DFT results

SmAu2Ge2 [#139] was studied in r2SCAN meta-GGA, where its lowest plasma frequency of any direction equals 5.05 eV, its highest plasma frequency of any direction equals 5.47 eV, its root-mean-square Fermi velocity equals 9.22 10⁵ m/s, its resistivity times mean free path equals 17.1 10⁻¹⁶ Ω m², its resistivity times mean free path, along the best axis equals 15.0 10⁻¹⁶ Ω m² and its resistivity times mean free path, along the worst axis equals 18.4 10⁻¹⁶ Ω m².